## Ta-Cr-Ir compound TaCrIr$_{2}$ (P4/mmm, no. 123)
r²SCAN results
average on-site plus induced spin moment μ$_{s}$ per Cr: 2.96 μ_B

## LuCrO$_{4}$Cl (C2/m, no. 12)
r²SCAN results
electron effective mass at 12° from [10$\bar{1}$]: 2.0 m₀
electron effective mass at 11° from [101]: 3.2 m₀
electron effective mass along [010]: 4.0 m₀